Q: What does r2SCAN meta-GGA give for tungsten carbide (space group P-6m2, #187) (WC-type structure, in uniaxial strain normal to (0001), lateral lattice held) (remark: past the first instability in r2SCAN)?
A: The interatomic distance of the most elongated W-C neighbor pair at 33% strain in tension is 2.526 angstrom.